Computed values

Compound; Space group; Case; Functional; Remark; Result
TiV2Co9; P4/mmm; Mo(V), 1 in every 8 substituted; r²SCAN; -; energy of substitution 0.6 eV
Ag2MoBr6; R-3; sheet, 2 layers; r2SCAN+rVV10; -; vacuum work function 6.4 eV
LaY4Se5; R-3m; H(i)[0], 30-atom supercell, referenced to the pure elements; GGA-PBEsol; -; E_f -0.1 eV
Pt5Au(110) surface; P4/mmm; 9.9 Å thick layer; HSE; doubtful; density of states within about 0.2 eV of the Fermi energy 0.942 states/eV per atom
Pb3Hf2SnO9; P3m1; S substituting for O (site 2 of 3), 1 in 18; LAK; doubtful: it includes the strain energy of another functional's geometry; energy of substitution 3.4 eV
MgBe2Zn2S5; R3m; -; N12-SX; -; theoretical electronic band gap 4.1 eV
Mg2HgZn2Te5(100) surface; Imm2; 4.4 Å thick layer; r2SCAN+rVV10; -; electron affinity χ 3.2 eV
Zn3STe2; C222; -; B3PW91; -; "theoretical maximum gap around the Fermi energy 1.500 eV; theoretical E_gap (HOMO-LUMO) 1.500 eV"
TaNb2MoS8; Pmm2; neutral S vacancy (site 2 of 4), 24-atom cell; r2SCAN+SOC; -; density of states within about 0.4 eV of the Fermi energy 0.401 states/eV per atom
NbRhCuIn; F-43m; Hf substituting for Nb, 1 in 8; AM05; -; theoretical E_gap (HOMO-LUMO) 0.000 eV
Hf2TiSe6; -; vanadium-for-Ti substitution in a sheet, 1 in every 4 substituted; r²SCAN; -; vacuum work function 5.7 eV
ordered IrI0.5Br2.5; P1; -; r2SCAN+rVV10; -; formation energy per atom -0.6 eV atom⁻¹